Simulation summary

a-InGaZnO4 obtained at a quenching rate of 270 K ps⁻¹, Zn atom (bonded to 4 O; 1.61 Å from the defect) at an O vacancy (charge +2; the missing O was bonded to 1 In, 1 Ga and 2 Zn; nearest metals Zn at 1.6 Å, In at 2.3 Å, Zn at 2.3 Å, Ga at 2.7 Å and In at 3.4 Å) | HSE06 on r2SCAN geometries (remark: such values missed their lab check; a learned potential made the glass) | C_Q(⁶⁷Zn): 20.4 MHz